First-principles data

antipolar Pbca phase of HfO2 with Er substituted on 6.25% of the cation sites and 1.56% of the O sites vacant for charge compensation, Hf30Er2O63 SQS supercell, one configuration, matched to the polar phase's (111) plane at -2% biaxial strain, own lowest-energy orientation; PBEsol (remark: not checked against measurements); energy relative to the polar orthorhombic Pca2_1 film: -12.5 meV per formula unit
monoclinic (P21/c) Hf0.5Zr0.5O2 with Ba on 3.12% of the cation sites and compensating vacancies on 1.56% of the O sites, clamped to the polar phase's (001) plane at -2% biaxial strain, in its own lowest orientation, one quasi-random Zr16Hf15BaO63 cell; r²SCAN+rVV10 (remark: not checked against measurements); energy relative to the polar orthorhombic Pca2_1 film: -15.4 meV per formula unit
P21/c HfO2 with 6.25% of the cations replaced by Sc, charge-balanced by O vacancies at 1.56% site concentration, Hf30Sc2O63 SQS supercell, one configuration, matched to the polar phase's (001) plane at -1% biaxial strain, own lowest-energy orientation; LDA (remark: not checked against measurements); energy relative to the polar orthorhombic Pca2_1 film: -39.5 meV per formula unit
ZrO2 in the polar orthorhombic (Pca2₁) phase with anion-site N (3.12%) and compensating vacancies on 1.56% of the O sites, lattice-matched to the (111) plane of the polar phase at 0% biaxial strain, in its own lowest-energy orientation, Zr32O61N2 supercell; HSE06 on r²SCAN+rVV10 geometries (remark: not checked against measurements); energy relative to the polar orthorhombic Pca2_1 film: 0.0 meV per formula unit
monoclinic (P21/c) HfO2 with Lu on 6.25% of the cation sites and compensating vacancies on 1.56% of the O sites, clamped to the polar phase's (111) plane at -2% biaxial strain, in its own lowest orientation, one quasi-random Hf30Lu2O63 cell; HSE06 on r²SCAN+rVV10 geometries (remark: not checked against measurements; the monoclinic phase is strongly distorted); energy relative to the polar orthorhombic Pca2_1 film: -18.9 meV per formula unit
antipolar orthorhombic (Pbca) ZrO2 with Ce on 12.5% of the cation sites, clamped to the polar phase's (111) plane at 0% biaxial strain, in its own lowest orientation, one quasi-random Zr28Ce4O64 cell; LDA (remark: not checked against measurements); energy relative to the polar orthorhombic Pca2_1 film: -2.6 meV per formula unit
monoclinic Hf0.5Zr0.5O2, space group P21/c, with Ce substituted on 12.5% of the cation sublattice, Hf14Zr14Ce4O64 SQS supercell, one configuration, matched to the polar phase's (001) plane at +2% biaxial strain, own lowest-energy orientation; r²SCAN+rVV10 (remark: not checked against measurements); energy relative to the polar orthorhombic Pca2_1 film: -43.9 meV per formula unit
antipolar orthorhombic (Pbca) HfO2 with La on 12.5% of the cation sites and compensating vacancies on 3.12% of the O sites, clamped to the polar phase's (001) plane at 0% biaxial strain, in its own lowest orientation, one quasi-random Hf28La4O62 cell; LDA (remark: not checked against measurements); energy relative to the polar orthorhombic Pca2_1 film: -1.3 meV per formula unit
polar orthorhombic (Pca21) Hf0.5Zr0.5O2 with uncompensated vacancies on 1.56% of the O sites, clamped to the polar phase's (001) plane at 0% biaxial strain, in its own lowest orientation, one quasi-random Hf16Zr16O63 cell; PBEsol (remark: not checked against measurements); energy relative to the polar orthorhombic Pca2_1 film: 0.0 meV per formula unit
polar orthorhombic (Pca21) HfO2 with Gd on 12.5% of the cation sites and compensating vacancies on 3.12% of the O sites, clamped to the polar phase's (111) plane at +2% biaxial strain, in its own lowest orientation, one quasi-random Hf28Gd4O62 cell; PBEsol (remark: not checked against measurements); energy relative to the polar orthorhombic Pca2_1 film: 0.0 meV per formula unit
tetragonal P42/nmc HfO2 with Sn substituting 6.25% of the cations, Hf30Sn2O64 SQS supercell, one configuration, matched to the polar phase's (001) plane at -2% biaxial strain, own lowest-energy orientation; PBEsol (remark: the same calculation in r2SCAN+rVV10 missed its lab check; the tetragonal cell is distorted, and is tetragonal only on average); energy relative to the polar orthorhombic Pca2_1 film: 55.5 meV per formula unit
ZrO2:Ce (Pca2₁, Ce on 6.25% of cation sites), Zr30Ce2O64 SQS supercell, one configuration, matched to the polar phase's (001) plane at +2% biaxial strain, own lowest-energy orientation; PBEsol (remark: not checked against measurements); energy relative to the polar orthorhombic Pca2_1 film: -10.2 meV per formula unit
P21/c Hf0.5Zr0.5O2 with 3.12% of the cations replaced by Sr, charge-balanced by O vacancies at 1.56% site concentration, Zr16Hf15SrO63 SQS supercell, one configuration, matched to the polar phase's (111) plane at -1% biaxial strain, own lowest-energy orientation; r²SCAN+rVV10 (remark: not checked against measurements; the monoclinic phase is strongly distorted); energy relative to the polar orthorhombic Pca2_1 film: 38.7 meV per formula unit
Ba-doped polar orthorhombic HfO2 (Pca2₁) with Ba on 6.25% of cation sites and charge-compensating vacancies on 3.12% of O sites, Hf30Ba2O62 SQS supercell, one configuration, matched to the polar phase's (001) plane at -2% biaxial strain, own lowest-energy orientation; LDA (remark: not checked against measurements); energy relative to the polar orthorhombic Pca2_1 film: -22.7 meV per formula unit
antipolar Pbca phase of Hf0.5Zr0.5O2 with 3.12% of anion sites occupied by N and 1.56% of O sites left vacant for charge compensation, Hf16Zr16O61N2 SQS supercell, one configuration, matched to the polar phase's (001) plane at 0% biaxial strain, own lowest-energy orientation; LDA (remark: not checked against measurements); energy relative to the polar orthorhombic Pca2_1 film: -11.4 meV per formula unit
tetragonal (P42/nmc) Hf0.5Zr0.5O2 with Mg on 3.12% of the cation sites and compensating vacancies on 1.56% of the O sites, clamped to the polar phase's (001) plane at +1% biaxial strain, in its own lowest orientation, one quasi-random Zr16Hf15MgO63 cell; HSE06 on r²SCAN+rVV10 geometries (remark: the same calculation in r2SCAN+rVV10 missed its lab check; the tetragonal cell is distorted, and is tetragonal only on average); energy relative to the polar orthorhombic Pca2_1 film: 44.5 meV per formula unit
tetragonal (P42/nmc) HfO2 with Y on 6.25% of the cation sites and compensating vacancies on 1.56% of the O sites, clamped to the polar phase's (001) plane at -1% biaxial strain, in its own lowest orientation, one quasi-random Hf30Y2O63 cell; r²SCAN+rVV10 (remark: this method missed its lab check); energy relative to the polar orthorhombic Pca2_1 film: 43.1 meV per formula unit
antipolar Pbca phase of ZrO2 with Sr substituted on 6.25% of the cation sites and 3.12% of the O sites vacant for charge compensation, Zr30Sr2O62 SQS supercell, one configuration, matched to the polar phase's (001) plane at -2% biaxial strain, own lowest-energy orientation; PBEsol (remark: not checked against measurements); energy relative to the polar orthorhombic Pca2_1 film: -49.3 meV per formula unit
(Al, Ta) co-doped monoclinic Hf0.5Zr0.5O2 (P21/c) with 6.25% Al and 6.25% Ta on the cation sites, Hf14Zr14Al2Ta2O64 SQS supercell, one configuration, matched to the polar phase's (001) plane at 0% biaxial strain, own lowest-energy orientation; PBEsol (remark: not checked against measurements); energy relative to the polar orthorhombic Pca2_1 film: -40.7 meV per formula unit
antipolar orthorhombic Pbca HfO2 with cation fractions of 6.25% aluminum and 6.25% niobium, Hf28Al2Nb2O64 SQS supercell, one configuration, matched to the polar phase's (001) plane at -2% biaxial strain, own lowest-energy orientation; HSE06 on r²SCAN+rVV10 geometries (remark: not checked against measurements); energy relative to the polar orthorhombic Pca2_1 film: -18.3 meV per formula unit
La-doped polar orthorhombic ZrO2 (Pca2₁) with La on 6.25% of cation sites and charge-compensating vacancies on 1.56% of O sites, Zr30La2O63 SQS supercell, one configuration, matched to the polar phase's (111) plane at 0% biaxial strain, own lowest-energy orientation; LDA (remark: not checked against measurements); energy relative to the polar orthorhombic Pca2_1 film: 0.0 meV per formula unit
Lu-doped polar orthorhombic Hf0.5Zr0.5O2 (Pca2₁) with Lu on 6.25% of cation sites and charge-compensating vacancies on 1.56% of O sites, Hf15Zr15Lu2O63 SQS supercell, one configuration, matched to the polar phase's (111) plane at -2% biaxial strain, own lowest-energy orientation; HSE06 on r²SCAN+rVV10 geometries (remark: not checked against measurements); energy relative to the polar orthorhombic Pca2_1 film: -0.8 meV per formula unit
(La, Ta) co-doped monoclinic HfO2 (P21/c) with 6.25% La and 6.25% Ta on the cation sites, Hf28La2Ta2O64 SQS supercell, one configuration, matched to the polar phase's (001) plane at +2% biaxial strain, own lowest-energy orientation; LDA (remark: not checked against measurements); energy relative to the polar orthorhombic Pca2_1 film: -61.0 meV per formula unit
antipolar orthorhombic (Pbca) HfO2 with Y on 12.5% of the cation sites and compensating vacancies on 3.12% of the O sites, clamped to the polar phase's (001) plane at +2% biaxial strain, in its own lowest orientation, one quasi-random Hf28Y4O62 cell; PBEsol (remark: not checked against measurements); energy relative to the polar orthorhombic Pca2_1 film: -17.6 meV per formula unit